Simulation summary

- B2 C2 Y1(001) surface [P4/mbm]: RPA, on RPBE's structures CO adsorption energy E_ads calculated within the random-phase approximation (RPA) -1.81 eV
- zinc-blende CdS [F-43m]: DD-r2SCANH with spin-orbit coupling calculated E_g 2.58 eV; vs experiment: band gap = 2.42 eV (sphalerite, 298 K)
- Zr2Ge [P-62m], (21-30) surface: r²SCAN surface energy 1.97 J/m2
- N5 O1 Zr6 [C2/m]: r2SCANh ΔH_f -2.06 eV per atom
- Bi8 Se7 [P-3m1]: r2SCAN+rVV10 compression modulus 37 GPa
- Cu2 O4 Si1 Zn1 [Pc]: r²SCAN calculated E_g 0.52 eV
- Cd1 Li2 Se4 Si1 [I-42m]: r2SCAN+rVV10 (remark: with most of the surface rearranged) area fraction of {001} facets in the Wulff shape 6.7 %
- Tb3 Zn2 [I4/mmm]: r2SCAN+rVV10 compression modulus 57 GPa
- Hg8 Mg7 O16 Sn1 [C2/m]: r2SCANh volume per atom 13.6 Å^3/atom
- Rb2Pt(IO3)6 [R-3]: r²SCAN total magnetic moment per atom 0.00 Bohr magnetons per atom
- Al2 O7 Si2 [C2/c]: r²SCAN hydrogenic donor ionization energy E_D 198.1 meV, effective donor Bohr radius a_D 5.9 Å, static relative permittivity ε_r screening a point charge 6.3
- Mg2Ge3O8 [P4332]: HSE06 total magnetic moment per atom 0.00 Bohr magnetons per atom